DFT (r2SCAN) run on MgAg7Zn5 (No. 44) finished: hyperbolic spectral bandwidth Δ(ħω) = 0.00 eV, mean imaginary part of the interband dielectric function from 800 to 2500 nm = 35
DFT (r2SCAN) run on La2ZnIn3 (No. 25) finished: hyperbolic spectral bandwidth Δ(ħω) = 0.00 eV, mean imaginary part of the interband dielectric function from 800 to 2500 nm = 26